{"compound": "Rb2CdF2Cl2", "space_group": "I4/mmm", "method": "DFT (PBEsol)", "calculated smallest direct gap [eV]": 4.032}
{"compound": "LaY5Bi6", "space_group": "C2/m", "system": "(010) surface, d_slab = 13.4 Å", "method": "HSE06 hybrid DFT", "density of states within about 0.2 eV of the Fermi level [states/eV per atom]": 0.172}
{"compound": "ZrSn3S5BrTe2", "space_group": "Cm", "system": "pair in the close arrangement", "method": "HSE06 hybrid DFT", "density of states within about 0.4 eV of the Fermi level [states/eV per atom]": 0.211}
{"compound": "BaMg2Ag2Ga2", "space_group": "R-3m", "method": "HSE06 hybrid DFT", "density of states within about 0.4 eV of the Fermi level [states/eV per atom]": 0.450}